Simulation summary

- Mo(110) surface step EtC₅H₄(a) + O(a) → cyclo[C(CH2CH2)CHCHCHCH](a) + OH(a): RPBE//rev-vdW-DF2 energy barrier measured from the isolated adsorbed reactants 1.76 eV
- conversion of acac* and O* into CH3C(O)CHC(CH2)O* and OH* over Ru(10-15), acac: acetylacetonate: r2SCAN+rVV10//rev-vdW-DF2 (remark: the same calculation in rev-vdW-DF2 missed its lab check) energy barrier measured from the isolated adsorbed reactants 1.46 eV
- reaction Rh(cod)(Cp)* + O* → Rh(cod)* + cyclo[CH(O)CHCHCHCH]* on Rh(111), cod: 1,5-cyclooctadiene: RPBE//rev-vdW-DF2 (remark: only an estimate, as no saddle converged) energy barrier measured from the isolated adsorbed reactants 0.72 eV
- surface reaction CH3CC(O)CCHCHC(ads) + O(ads) → CH2CC(O)CCHCHC(ads) + OH(ads) on Ir(111): RPBE//rev-vdW-DF2 energy barrier measured from the isolated adsorbed reactants 1.23 eV
- surface reaction CH3C(O)NCH(ads) + O(ads) → CH3C(O)NC(ads) + OH(ads) on Cu(111): optB88-vdW//rev-vdW-DF2 (remark: the same calculation in rev-vdW-DF2 missed its lab check) energy barrier measured from the isolated adsorbed reactants 0.71 eV
- the reaction Co(acac)2* + O* → Co(CH3C(O)CHC(CH2)O)(acac)* + OH* on Co(0001), acac: acetylacetonate: RPBE//rev-vdW-DF2 (remark: the barrier may be too low, as DFT didn't follow the whole path) energy barrier measured from the isolated adsorbed reactants 0.94 eV